DFT (r2SCAN) run on CuScCl4 (Cmcm) finished: formation energy = -1.77 eV/atom
r2SCAN+U run on rhombohedral F6MoNi (R-3, No. 148) finished: density = 4.33 g/cm³, energy above competing phases = -28 meV/atom
r2SCAN+U run on orthorhombic FeLiMo3O12Rb2 (Pnma, No. 62) finished: volume = 16.0 Å³/atom
DFT-PBE run on diopside (CaMgO6Si2) (C2/c, No. 15) finished: magnetic moment = 0.00 μB/atom
r2SCAN+rVV10 run on tetragonal LiMnP (P4/nmm, No. 129) finished: volume = 16.1 Å³/atom
DFT-PBE run on orthorhombic CrI3K (Pnma, No. 62) finished: formation energy = -0.74 eV/atom
r2SCAN+rVV10 run on trigonal Ba4H2O5 (P-3m1, No. 164) finished: volume = 18.0 Å³/atom
DFT (r2SCAN) run on monoclinic BaGdH6Rb (P2_1, No. 4) finished: largest atomic moment = 6.86 μB, magnetisation = 0.00 T, lead of parallel spins over the best other order = -3 meV per magnetic atom
DFT-PBE run on tetragonal AgMnTe2 (I-42d, No. 122) finished: largest atomic moment = 3.85 μB, magnetisation = 0.38 T, size of the spin polarisation at Fermi level = 100 %, lead of parallel spins over the best other order = 86 meV per magnetic atom
DFT (r2SCAN) run on hexagonal B2GdPt8Sr (P6/mmm, No. 191) finished: magnetic moment = 0.59 μB/atom
r2SCAN+rVV10 run on rhombohedral KTe4 (R-3, No. 148) finished: magnetic moment = 0.00 μB/atom
DFT-PBE run on hexagonal B6BeTa2 (P6/mmm, No. 191) finished: magnetic moment = 0.00 μB/atom